Computed values

- Ca₃Pt₂Ni₇ (R3̄m): HSE12 density of states within about 0.4 eV of the Fermi level 0.246 states/eV per atom, spin polarisation near the Fermi level -17.36 %, largest spin moment on one atom 0.846 μB
- Ta₄WC₂N₃ (P3m1), neutral missing nitrogen atom (site 1 of 3), periodic cell with 40 atoms: BEEF-vdW density of states within about 0.4 eV of the Fermi level 0.292 states/eV per atom
- GeSiC₃ (Cm), neutral missing germanium atom (site 2 of 2), periodic cell with 50 atoms: r²SCAN+SOC density of states within about 0.4 eV of the Fermi level 0.116 states/eV per atom
- ScAg₂Zn (P4mm), neutral silver-on-scandium antisite, periodic cell with 32 atoms: HSE06 density of states within about 0.4 eV of the Fermi level 0.414 states/eV per atom
- Li2IrSi3 (P63/mmc), neutral N interstitial, 36-atom cell: MS-PBEl density of states within about 0.4 eV of the Fermi level 0.260 states/eV per atom
- discandium carbide (P3̄m1), tungsten-for-scandium substitution, 1 in every 18 substituted: PBEsol density of states within about 0.4 eV of the Fermi level 0.857 states/eV per atom
- Ca₂Au₃InAl₄ (P4̄m2), neutral indium-on-calcium antisite, periodic cell with 30 atoms: r²SCAN density of states within about 0.4 eV of the Fermi level 0.388 states/eV per atom
- Mo₂Rh₃Co₃ (P6̄m2): PBEsol density of states within about 0.4 eV of the Fermi level 0.836 states/eV per atom, spin polarisation near the Fermi level -0.89 %, largest spin moment on one atom 0.578 μB
- La₂AsSe (Pmmn), neutral missing lanthanum atom (next to 2 As and 4 Se), periodic cell with 32 atoms: LDA density of states within about 0.4 eV of the Fermi level 0.295 states/eV per atom
- La₄GeTe₃ (Cmmm): PBEsol density of states within about 0.4 eV of the Fermi level 0.468 states/eV per atom
- L12 TiRh₃, indium-for-titanium substitution, 1 in every 8 substituted: PBEsol density of states within about 0.4 eV of the Fermi level 0.893 states/eV per atom
- black phosphorus (P), substitutional carbon, 1 in every 24 substituted: rev-vdW-DF2 density of states within about 0.4 eV of the Fermi level 0.137 states/eV per atom
- SrZn₁₁ (I4₁/amd), mercury-for-zinc substitution (site 1 of 3), 1 in every 22 substituted: PBEsol density of states within about 0.4 eV of the Fermi level 0.196 states/eV per atom
- Ca₃Pd₂ (R3̄), lanthanum-for-calcium substitution (14-fold site), 1 in every 18 substituted: HSE06 density of states within about 0.4 eV of the Fermi level 0.371 states/eV per atom
- Hf₄C₂AsTe (P6̄m2), nitrogen-for-carbon substitution, 1 in every 8 substituted: r²SCAN+SOC density of states within about 0.4 eV of the Fermi level 0.256 states/eV per atom
- TiTaCr₄ (F4̄3m), zirconium-for-titanium substitution, 1 in every 4 substituted: PBEsol density of states within about 0.4 eV of the Fermi level 0.782 states/eV per atom
- La₃Ru (Pnma), platinum-for-ruthenium substitution, 1 in every 8 substituted: HSE12 density of states within about 0.4 eV of the Fermi level 0.768 states/eV per atom
- Ti₂V₂GeSi (P4mm), zirconium-for-vanadium substitution, 1 in every 8 substituted: r²SCAN+SOC density of states within about 0.4 eV of the Fermi level 0.599 states/eV per atom
- Pd3Se4 (R-3m), neutral Se vacancy (site 1 of 2), 28-atom cell: rMS-RPBEl density of states within about 0.4 eV of the Fermi level 0.465 states/eV per atom
- Sr8Pd5Au (I-4): HISS density of states within about 0.4 eV of the Fermi level 0.413 states/eV per atom
- Ir₂Pt (Cmcm), cobalt-for-platinum substitution, 1 in every 12 substituted: HSE06 density of states within about 0.4 eV of the Fermi level 0.782 states/eV per atom, spin polarisation near the Fermi level 1.78 %, largest spin moment on one atom 2.433 μB
- YRuIn₃ (Pm3̄m): PBEsol density of states within about 0.4 eV of the Fermi level 0.440 states/eV per atom
- ScNi₂Si (P6₃/mmc), neutral missing scandium atom, periodic cell with 32 atoms: PBEsol density of states within about 0.4 eV of the Fermi level 0.562 states/eV per atom
- La₂Co₃NiSi₄ (P4̄m2), neutral missing cobalt atom (site 1 of 3), periodic cell with 30 atoms: HSE06 density of states within about 0.4 eV of the Fermi level 0.366 states/eV per atom, spin polarisation near the Fermi level 11.73 %, net spin moment of the cell 12.53 μB, largest spin moment on one atom 1.709 μB